Simulation summary

Q: What does CCSD(T)//PBE0-D3(BJ) give for the gas-phase reaction BiH2(vinyl) → BiH2 + vinyl (remark: not checked against measurements)?
A: The enthalpy of bond dissociation at 298 K is 235.0 kJ mol⁻¹.

Q: What does PBEsol on HSE06 geometries give for silicon on the aluminum site (Si_Al) in α-Al₂O₃ (charge 0, spin 1/2, about C3 symmetry, nucleus: Al with 6 O at 1.80 to 1.98 Å, 3.7 Å from the atom with the most spin, mean of 3 alike) (remark: this charge is never the stable one)?
A: The ²⁷Al quadrupolar coupling constant is -4.33 MHz and the spin density integrated over the atom's Voronoi cell is 0.004 electrons.

Task: estimate the LAK on r2SCAN geometries result for an In atom (bonded to 6 O at 2.08 to 2.34 Å) in non-crystalline InGaZnO₄ formed by cooling at 3 kelvin per picosecond (quenched sample no. 7, free of defects) (remark: such values missed their lab check, which had only other elements; a learned potential made the glass).
Answer: ¹¹⁵In NMR quadrupolar coupling parameter C_Q -222 MHz

Task: estimate the r²SCAN result for the nitrogen–hydrogen complex (N_O–Hᵢ) in monoclinic ZrO₂ (space group #14) (charge +2, at a 3-fold site of O, C1 symmetry, atom: the defect's H, with 1 N as neighbours).
Answer: ωE (stiffest axis, all other atoms clamped) 3280 cm⁻¹, Einstein wavenumber along the intermediate principal axis (all other atoms fixed) 1405 cm⁻¹ and ν̃_E (softest axis, all other atoms fixed) 764 cm⁻¹

Task: estimate the HISS result for oxygen-vacancy–hydrogen complex near the interface of an amorphous Al₂O₃ film on amorphous InGaZnO₄ (at a depth of 1.5 Å in amorphous InGaZnO₄ from interface 1) (remark: one site in one model; a nearby site is lower; a lower state of another sort isn't counted; a lower structure may be missing; the passivant doesn't stay bonded at the defect; not checked against measurements).
Answer: reaction energy for defect passivation using H₂ molecules as source or sink of atoms, Fermi level at the middle of the amorphous InGaZnO₄ band gap (exothermic negative) -2.36 eV

Q: What does B3LYP-D4/C-PCM with 12 explicit outer waters give for [CrF₃(OH)₂(H₂O)]²⁻(aq) (octahedral structure, 2S + 1 = 4)?
A: The Cr–F bond length (avg.) is 1.952 angstrom, the mean chromium–oxygen distance for coordinated OH⁻ is 1.953 angstrom, the mean Cr–O(water) bond distance is 2.099 angstrom, the no. of H-bonds donated to outer H₂O is 4 and the number of H-bonds accepted by the solute from the outer waters is 10.

Q: What does HSE06 give for the gallium–phosphorus complex (Ga_Si–P_Si) in α-quartz SiO₂ (charge -1, spin 1/2, about C1 symmetry, nucleus: O with 1 P at 1.60 Å and 1 Si at 1.61 Å, 1.6 Å from the atom with the most spin) (remark: this charge is never the stable one)?
A: The ¹⁷O principal hyperfine coupling constant (smallest in magnitude) is -22.5 MHz, the oxygen-17 hyperfine interaction tensor eigenvalue with the middle absolute value is -22.8 MHz, the ¹⁷O principal hyperfine coupling constant (largest in magnitude) is -35.0 MHz and the core spin-polarisation contribution to A_iso(¹⁷O) is 2.47 MHz.

Q: What does HSE06 give for wurtzite Al₀.₇₅Sc₀.₂₅N doped with Ge (12.5% of cation sites), charge-compensated by cation vacancies (4.17% of cation sites) (cell and ions relaxed to zero stress, one Al₂₈Sc₁₂Ge₆N₄₈ SQS cell, single ferroelectric domain) (remark: not checked against measurements)?
A: The piezoelectric coefficient e33 is 2.23 C/m², the piezoelectric coefficient e31 is -0.46 C/m², the piezoelectric coefficient e15 is -0.26 C/m² and the effective e31 of a clamped film is -1.47 C/m².